First-principles data

Calculations on tetragonal Ti$_{2}$CN (space group I4$_{1}$/amd, No. 141) with HSE06 yield a theoretical energy band gap of 0.0 eV. In the lab, PbS (rock salt) shows a band gap of 0.4 eV (end member of PbS-SrS alloy series). With TPSS, we obtain for PbS (space group P21/m) a theoretical energy band gap of 1.0 eV. Calculations on rhombohedral TaLaBa$_{2}$O$_{6}$ (space group R$\bar{3}$, No. 148) (+1.2% biaxial strain in the (10-10) plane) with B1WC yield a theoretical energy band gap of 4.9 eV. With LAK, we obtain for NiAu7 (space group Fm-3m) a theoretical energy band gap of 0.0 eV.